- Au1 La2 Pt3 Si2 Sn2 (C2): PET-OMat-S (machine-learned potential) formation enthalpy -0.78 eV per atom